[HSE12s] Pd-Pt-Cu compound PdPtCu₂ (P4/mmm, #123) (remark: doubtful: it includes the strain energy of another functional's geometry): mixing enthalpy with respect to Pm3̄m PdCu and Pm3̄m PtCu = -8.084 meV atom⁻¹